HSE06 on r2SCAN geometries gives P-doped InGaZnO4 (R3m, 11.1% of In sites substituted, 1.4×10²¹ cm⁻³) (non-SOC calculation, crystal with distinct Ga and Zn layers, ordered array of charge-neutral dopants, local symmetry Cs, undoped lattice constants from r2SCAN) (remark: not checked against measurements; another form is close in energy, and other methods may prefer it) a theoretical in-gap impurity band centroid above the valence band edge of 1.53 eV, a theoretical onset of the in-gap impurity band (VBM set to zero) of 1.33 eV, a theoretical upper edge of the dopant-induced band in the gap with respect to the valence-band maximum of 1.58 eV, an occupancy of the in-gap impurity band of 100 %, a percentage phosphorus character of the dopant-induced band in the gap of 36 % and a contribution from the neighbours of P to the impurity band in the band gap of 50 %. HSE06 on r2SCAN geometries gives zinc-doped c-BN (F-43m) (Zn on 6.25% of B sites, 5.3×10²¹ Zn atoms per cm³) (neutral dopants in a periodic supercell, undoped r2SCAN lattice parameters, without SOC) (remark: not checked against measurements; its carriers are neither clearly free nor bound; the valence band edge is ill-defined) a theoretical in-gap impurity band centroid above the valence band edge of 0.18 eV, a theoretical onset of the in-gap impurity band (VBM set to zero) of -0.22 eV, a theoretical upper edge of the dopant-induced band in the gap with respect to the valence-band maximum of 0.63 eV, an occupancy of the in-gap impurity band of 61 %, a percentage zinc character of the dopant-induced band in the gap of 16 % and a contribution from the neighbours of Zn to the impurity band in the band gap of 41 %. HSE06 on r2SCAN geometries predicts that substitutional Si_(1−x)Se_x (Fd-3m, x = 3.12%, [Se] = 1.5×10²¹ cm⁻³) (neutral dopants in a periodic supercell, undoped r2SCAN lattice parameters, without SOC) (remark: not checked against measurements; its carriers are neither clearly free nor bound) has a theoretical in-gap impurity band centroid above the valence band edge of 1.02 eV, a theoretical onset of the in-gap impurity band (VBM set to zero) of 0.54 eV, a theoretical upper edge of the dopant-induced band in the gap with respect to the valence-band maximum of 1.42 eV, an occupancy of the in-gap impurity band of 100 %, a percentage selenium character of the dopant-induced band in the gap of 12 % and a contribution from the neighbours of Se to the impurity band in the band gap of 32 %.